Within rigid-ion Morse (force field), MgZnGeO4 (space group #74) (remark: without LO-TO splitting) is found to have a top optical phonon of 849 cm⁻¹. SrLa2Ga3 (space group #123) was studied in MACE-MPA-0 (machine-learned potential) (remark: without LO-TO splitting), where its top optical phonon equals 129 cm⁻¹. Ba2SrF6 (space group #71) was studied in r2SCAN (remark: without LO-TO splitting), where its top optical phonon equals 316 cm⁻¹. Within r2SCAN, RbHS (space group #63) (at 3 GPa, started as Cmcm) (remark: without LO-TO splitting) is found to have a top optical phonon of 2664 cm⁻¹.